r²SCAN run on Ca4CSeI2 (C2/m) (remark: doubtful: it includes the strain energy of another functional's geometry) finished: energy of formation = -1.37 eV/atom
LDA run on tantalum niobium carbide (TaNb2C3) (P-6m2, hexagonal) finished: energy of formation = -0.24 eV/atom